## quartz (silica) (space group P3221), point defect Pb_Si, charge +1, spin 1/2, about C1 symmetry, nucleus: Si with 4 O at 1.60 to 1.64 Å, 3.79 Å from the atom with the most spin
PBEsol on HSE06 geometries results
remark: HSE06, which gave the structure, may spread the hole too far
Voronoi atomic spin population ρ: -0.001 electrons

## 4H-silicon carbide, point defect C_i, 4H polytype, charge -1, spin 1/2, about Cs symmetry, nucleus: C with 1 C at 1.43 Å and 2 Si at 1.78 Å, with the most spin
r²SCAN on HSE06 geometries results
Voronoi atomic spin population ρ: 0.606 electrons

## silicon, V_Si–V_Si complex, charge +1, spin 1/2, about C2h symmetry, nucleus: Si with 4 Si at 2.35 to 2.37 Å, 3.8 Å from the atom with the most spin, mean of 2 alike
r²SCAN on HSE06 geometries results
remark: the ground state is unsure; not the lowest state that a search found
Voronoi atomic spin population ρ: 0.024 electrons

## monoclinic HfO2 (space group P21/c), W on Hf's site, charge -2, spin 1, about C1 symmetry, nucleus: W with 6 O at 2.03 to 2.36 Å, part of the defect and with the most spin
DD-PBE0 on HSE06 geometries results
remark: this charge is never the stable one
Voronoi atomic spin population ρ: 1.544 electrons

## zinc oxide, point defect C_O, charge 0, spin 1, about C1 symmetry, nucleus: C with 4 Zn at 2.01 to 2.05 Å, part of the defect and with the most spin
r²SCAN on HSE06 geometries results
Voronoi atomic spin population ρ: 1.198 electrons

## wurtzite AlN (space group P63mc), vacancy of Al next to interstitial H, charge +1, spin 3/2, about Cs symmetry, nucleus: Al with 4 N at 1.87 to 1.88 Å, 1.88 Å from the atom with the most spin, mean of 2 alike, the higher in isotropic coupling's size of 2 such
HSE06 results
remark: a state with opposed spins is lower; the ground state is unsure
Voronoi atomic spin population ρ: 0.001 electrons
s-projected spin magnetization within the atom's PAW sphere: -0.003 electrons
site-projected net spin of p character (PAW sphere): -0.005 electrons
d-orbital spin population in the atom's PAW sphere: 0.005 electrons

## InGaZnO4 (space group P2/m), Sn on In's site next to a vacancy of In, Ga and Zn ordered in rows, charge -1, spin 1/2, on the In site with 6 O at a mean 2.19 Å and the In site with 6 O at a mean 2.19 Å, about C1 symmetry, nucleus: Sn with 6 O at 1.98 to 2.19 Å, part of the defect, 5.31 Å from the atom with the most spin
HSE06 results
Voronoi atomic spin population ρ: 0.000 electrons

## cubic Y2O3 (space group Ia-3), vacancy of Y, charge +1, spin 1, on the Y site with 6 O at a mean 2.28 Å, about C1 symmetry, nucleus: Y with 6 O at 2.23 to 2.32 Å, 2.28 Å from the atom with the most spin
HSE06 results
remark: the state is in doubt
Voronoi atomic spin population ρ: -0.003 electrons
s-projected spin magnetization within the atom's PAW sphere: -0.001 electrons
site-projected net spin of p character (PAW sphere): -0.001 electrons
d-orbital spin population in the atom's PAW sphere: -0.004 electrons
f-projected spin magnetization within the atom's PAW sphere: 0.001 electrons

## C (space group Fd-3m), Cu on C's site, charge -2, spin 1/2, about Cs symmetry, nucleus: C with 3 C at 1.49 to 1.50 Å and 1 Cu at 1.79 Å, 1.79 Å from the atom with the most spin
r²SCAN on HSE06 geometries results
Voronoi atomic spin population ρ: 0.283 electrons

## germanium, V_Ge–V_Ge complex, at the measured lattice, charge -1, spin 1/2, about Cs symmetry, nucleus: Ge with 4 Ge at 2.45 to 2.50 Å, 2.5 Å from the atom with the most spin, mean of 2 alike, the higher in isotropic coupling's size of 2 such
DD-PBE0 on HSE06 geometries results
remark: this charge is never the stable one; may be spin-contaminated
Voronoi atomic spin population ρ: 0.047 electrons

## zinc-blende SiGe (space group F-43m), N on Si's site, an ordered alloy, charge 0, spin 1/2, about Td symmetry, nucleus: Ge with 1 N at 2.13 Å and 3 Si at 2.44 Å, with the most spin, mean of 4 alike
DD-PBE0 on HSE06 geometries results
Voronoi atomic spin population ρ: 0.089 electrons

## beta-silicon nitride, Ge_Si–H_i complex, charge 0, spin 1/2, about Cs symmetry, nucleus: Si with 4 N at 1.71 to 1.77 Å, 2.77 Å from the atom with the most spin, mean of 2 alike
r²SCAN on HSE06 geometries results
remark: this charge is never the stable one
Voronoi atomic spin population ρ: 0.002 electrons

## disilicon dinitride oxide (space group Cmc21), point defect N_O, charge +1, spin 1, about Cs symmetry, nucleus: Si with 4 N at 1.69 to 1.77 Å, 1.77 Å from the atom with the most spin, mean of 2 alike
HSE06 results
remark: HSE06, which gave the structure, may spread the hole too far
Voronoi atomic spin population ρ: -0.016 electrons
s-projected spin magnetization within the atom's PAW sphere: -0.006 electrons
site-projected net spin of p character (PAW sphere): -0.018 electrons
d-orbital spin population in the atom's PAW sphere: 0.001 electrons

## rutile tin dioxide, N_O–V_O complex, charge +2, spin 1/2, about C2v symmetry, nucleus: Sn with 4 O at 1.96 to 2.04 Å and 1 N at 2.07 Å, 2.07 Å from the atom with the most spin, mean of 2 alike
PBEsol on HSE06 geometries results
Voronoi atomic spin population ρ: -0.010 electrons